First-principles data

crystal	space group	theory	remark	result
MgGa2SeSTe2	No. 1	TASK	doubtful	orientationally averaged effective hole mass (harmonic average) 0.903 m_0
rhombohedral potassium metaniobate	-	DFT (PBEsol)	doubtful	orientationally averaged effective hole mass (harmonic average) 1.665 m_0
Rb3Na6SbAs2O12	I222	DFT (r2SCAN)	doubtful	orientationally averaged effective hole mass (harmonic average) 5.184 m_0
CrSeI	No. 11	r²SCAN+SOC	-	orientationally averaged effective hole mass (harmonic average) 0.732 m_0; largest on-site spin moment 3.225 μ_B; highest atom-resolved orbital moment mL in absolute value 0.015 μ_B